With GGA-PBEsol, we obtain for a (10-10)-oriented Pd2Au3CuSn6 surface [No. 164] (10.9 Å film) a WF of 4.32 eV.

Calculations on a (0001) thin film of Pt2Cu (about 13 Å thick, with Ni for the outermost Pt) with HSE yield a WF of 5.03 eV.

Calculations on a (101)-oriented Pt3Ag2 surface [No. 139] (8.3 Å film) with r²SCAN+SOC yield a WF of 4.82 eV.

With r²SCAN, we obtain for a (10-10)-oriented Au2AgZn surface [No. 166] (8.4 Å film) (remark: doubtful: the cells may differ in a second way, such as a distortion that only some of them made, so their differences needn't come from the stated change) a WF of 4.57 eV.

Calculations on a (110)-oriented ScHfZn2 surface [No. 123] (6.9 Å film) with r²SCAN+SOC yield a WF of 4.01 eV.

Calculations on the (0001) surface of Mg3Ni2In2 [R-3m] (13.9 Å film) with BEEF-vdW yield a WF of 3.02 eV.

With HSE, we obtain for a neutral Se vacancy in a sheet of La2SeSTe4 (32-atom cell) (remark: doubtful) a WF of 4.57 eV.

Calculations on a (11-20)-oriented HfTa2NbC4 surface [No. 160] (6.3 Å film) with HISS yield a WF of 3.98 eV.

Calculations on a freestanding sheet of YCuMnTe3 [No. 63] (1 layer) with DFT-LDA (remark: doubtful) yield a WF of 4.67 eV.

With BEEF-vdW, we obtain for a (100)-oriented Pd2Te2SeS surface [No. 4] (12.2 Å film) a WF of 5.04 eV.

With r²SCAN, we obtain for the (100) surface of CaRuNiSi2 [I-4m2] (7.9 Å film) a WF of 4.16 eV.

With DFT-LDA, we obtain for a (110)-oriented Mg3AuAg2 surface [No. 123] (9.3 Å film) a WF of 3.89 eV.

Calculations on a (110)-oriented L21 YAu2In surface (7.3 Å film) with r²SCAN yield a WF of 3.87 eV.

Calculations on a (010)-oriented Y2FeIrGa4 surface [No. 38] (8.4 Å film) with r²SCAN (remark: not the ground state) yield a WF of 4.06 eV.

Calculations on a (110)-oriented Y4ZnAl3 surface [No. 123] (10.0 Å film) with GGA-PBEsol yield a WF of 3.44 eV.

Calculations on a (101)-oriented LaAu2Ag2 surface [No. 139] (11.5 Å film) with HSE yield a WF of 4.02 eV.